Computed values

Formula	Space group	System	Functional	Result
A15 Nb$_3$Si	-	-	PET-OMat-S (machine-learned potential)	K$_0$ 173 GPa
Sn$_3$Ge$_2$(100)	P4/mbm	film 12.0 angstroms in thickness	PBEsol	WF 4.17 eV